According to r²SCAN + SOC, MgAs$_{4}$ in P4$_{1}$2$_{1}$2, No. 92 has a valence spin splitting of 29 meV, a valence spin splitting coefficient α of 0.35 eV Å and a conduction spin splitting of 16 meV.
According to r²SCAN + SOC, Cs$_{3}$K$_{3}$HgCl$_{8}$ in R$\bar{3}$m, No. 166 has a valence spin splitting of 0.00 meV, a valence spin splitting coefficient α of 0.00 eV Å, a conduction spin splitting of 0.00 meV and a conduction spin splitting coefficient α of 0.00 eV Å.
According to r²SCAN + SOC, Li2GeAt4 in C2/m has a valence spin splitting of 0.00 meV, a valence spin splitting coefficient α of 0.00 eV Å, a conduction spin splitting of 0.00 meV and a conduction spin splitting coefficient α of 0.00 eV Å.
At the r²SCAN + SOC level, NbCl4F in P-1 shows a valence spin splitting of 0.00 meV, a valence spin splitting coefficient α of 0.00 eV Å, a conduction spin splitting of 0.00 meV and a conduction spin splitting coefficient α of 0.00 eV Å.
According to r²SCAN + SOC, LaMg$_{2}$VN$_{4}$ in Pmn2$_{1}$, No. 31 has a valence spin splitting of 0.00 meV and a conduction spin splitting of 9 meV.
At the r²SCAN + SOC level, Li$_{2}$B$_{2}$Se$_{5}$ in C2/c, No. 15 shows a valence spin splitting of 0.00 meV, a valence spin splitting coefficient α of 0.00 eV Å, a conduction spin splitting of 0.00 meV and a conduction spin splitting coefficient α of 0.00 eV Å.
At the r²SCAN + SOC level, Na2GeOS2 in Cmc21 shows a valence spin splitting of 0.00 meV and a conduction spin splitting of 0.00 meV.
According to r²SCAN + SOC, RbLaSnS$_{4}$ in P2$_{1}$/m, No. 11 has a valence spin splitting of 0.00 meV, a valence spin splitting coefficient α of 0.00 eV Å, a conduction spin splitting of 0.00 meV and a conduction spin splitting coefficient α of 0.00 eV Å.
At the r²SCAN + SOC level, NaLiBaGeS$_{4}$ in I$\bar{4}$, No. 82 shows a valence spin splitting of 0.00 meV and a conduction spin splitting of 0.00 meV.
At the r²SCAN + SOC level, CH$_{3}$Cl$_{3}$Sn in Pnma, No. 62 shows a valence spin splitting of 0.00 meV, a valence spin splitting coefficient α of 0.00 eV Å, a conduction spin splitting of 0.00 meV and a conduction spin splitting coefficient α of 0.00 eV Å.
According to r²SCAN + SOC, K$_{2}$NiSe$_{2}$ in Immm, No. 71 has a valence spin splitting of 0.00 meV, a valence spin splitting coefficient α of 0.00 eV Å, a conduction spin splitting of 0.00 meV and a conduction spin splitting coefficient α of 0.00 eV Å.
At the r²SCAN + SOC level, C$_{32}$H$_{30}$N$_{2}$O$_{8}$ in P1, No. 1 shows a valence spin splitting of 0.00 meV and a conduction spin splitting of 0.00 meV.
According to r²SCAN + SOC, F1 N2 Tl1 in Cm has a valence spin splitting of 20 meV, a conduction spin splitting of 7 meV and a conduction spin splitting coefficient α of 0.27 eV Å.
According to r²SCAN + SOC, CaAg2MgCl6 in R3 has a valence spin splitting of 6 meV, a valence spin splitting coefficient α of 0.07 eV Å and a conduction spin splitting of 0.00 meV.
At the r²SCAN + SOC level, YMgInSe3 in Cmcm shows a valence spin splitting of 0.00 meV, a valence spin splitting coefficient α of 0.00 eV Å, a conduction spin splitting of 0.00 meV and a conduction spin splitting coefficient α of 0.00 eV Å.
According to r²SCAN + SOC, SrTe$_{2}$O$_{6}$ in P312, No. 149 has a valence spin splitting of 5 meV, a conduction spin splitting of 0.00 meV and a conduction spin splitting coefficient α of 0.07 eV Å.
According to r²SCAN + SOC, SrCa$_{2}$Po$_{3}$ in Immm, No. 71 has a valence spin splitting of 0.00 meV, a valence spin splitting coefficient α of 0.00 eV Å, a conduction spin splitting of 0.00 meV and a conduction spin splitting coefficient α of 0.00 eV Å.
According to r²SCAN + SOC, Ba$_{3}$Te$_{2}$Se in P$\bar{3}$m1, No. 164 has a valence spin splitting of 0.00 meV, a valence spin splitting coefficient α of 0.00 eV Å, a conduction spin splitting of 0.00 meV and a conduction spin splitting coefficient α of 0.00 eV Å.
At the r²SCAN + SOC level, C$_{4}$H$_{20}$B$_{20}$Te$_{4}$ in P$\bar{1}$, No. 2 shows a valence spin splitting of 0.00 meV, a valence spin splitting coefficient α of 0.00 eV Å, a conduction spin splitting of 0.00 meV and a conduction spin splitting coefficient α of 0.00 eV Å.
At the r²SCAN + SOC level, SbO$_{2}$(OH) in Fdd2, No. 43 shows a valence spin splitting of 1 meV and a conduction spin splitting of 0.00 meV.
At the r²SCAN + SOC level, KYGe$_{2}$Br$_{8}$ in P$\bar{1}$, No. 2 shows a valence spin splitting of 0.00 meV, a valence spin splitting coefficient α of 0.00 eV Å, a conduction spin splitting of 0.00 meV and a conduction spin splitting coefficient α of 0.00 eV Å.
At the r²SCAN + SOC level, actinium oxide in P$\bar{3}$m1, No. 164 shows a valence spin splitting of 0.00 meV, a valence spin splitting coefficient α of 0.00 eV Å, a conduction spin splitting of 0.00 meV and a conduction spin splitting coefficient α of 0.00 eV Å.
At the r²SCAN + SOC level, ordered Cs$_{2}$Cd$_{0.5}$Zn$_{0.5}$Pb in C2/m, No. 12 shows a valence spin splitting of 0.00 meV, a valence spin splitting coefficient α of 0.00 eV Å, a conduction spin splitting of 0.00 meV and a conduction spin splitting coefficient α of 0.00 eV Å.
At the r²SCAN + SOC level, Mg$_{2}$BN$_{2}$Cl in Pbca, No. 61 shows a valence spin splitting of 0.00 meV, a valence spin splitting coefficient α of 0.00 eV Å, a conduction spin splitting of 0.00 meV and a conduction spin splitting coefficient α of 0.00 eV Å.
According to r²SCAN + SOC, C9H11NO4S in P21 has a valence spin splitting of 0.00 meV and a conduction spin splitting of 0.00 meV.
According to r²SCAN + SOC, Cs$_{2}$NiTe$_{2}$ in Immm, No. 71 has a valence spin splitting of 0.00 meV, a valence spin splitting coefficient α of 0.00 eV Å, a conduction spin splitting of 0.00 meV and a conduction spin splitting coefficient α of 0.00 eV Å.
At the r²SCAN + SOC level, BaMg$_{2}$Al$_{2}$N$_{4}$ in Cm, No. 8 shows a valence spin splitting of 5 meV and a conduction spin splitting of 0.00 meV.
According to r²SCAN + SOC, Fr$_{3}$Rb$_{2}$AuSb$_{2}$ in R$\bar{3}$m, No. 166 has a valence spin splitting of 0.00 meV, a valence spin splitting coefficient α of 0.00 eV Å, a conduction spin splitting of 0.00 meV and a conduction spin splitting coefficient α of 0.00 eV Å.
At the r²SCAN + SOC level, SrGa$_{2}$I$_{8}$ in C2/m, No. 12 shows a valence spin splitting of 0.00 meV, a valence spin splitting coefficient α of 0.00 eV Å, a conduction spin splitting of 0.00 meV and a conduction spin splitting coefficient α of 0.00 eV Å.
At the r²SCAN + SOC level, Sr$_{2}$GaO$_{3}$Cl in P4/nmm, No. 129 shows a valence spin splitting of 0.00 meV, a valence spin splitting coefficient α of 0.00 eV Å, a conduction spin splitting of 0.00 meV and a conduction spin splitting coefficient α of 0.00 eV Å.
At the r²SCAN + SOC level, RaCaGe in P4/nmm, No. 129 shows a valence spin splitting of 0.00 meV, a valence spin splitting coefficient α of 0.00 eV Å, a conduction spin splitting of 0.00 meV and a conduction spin splitting coefficient α of 0.00 eV Å.
At the r²SCAN + SOC level, C$_{12}$H$_{8}$Cl$_{6}$O$_{2}$ in P$\bar{1}$, No. 2 shows a valence spin splitting of 0.00 meV, a valence spin splitting coefficient α of 0.00 eV Å, a conduction spin splitting of 0.00 meV and a conduction spin splitting coefficient α of 0.00 eV Å.